When W on Al's site in wurtzite AlN [P63mc] (charge +3) is calculated with HSE06 (partly with r²SCAN force constants) + T-matrix (remark: not checked against measurements; the defect's scattering is probably a little low; a weak resonance can come from the cell's size), the resonant phonon-scattering frequency is 3.4 THz.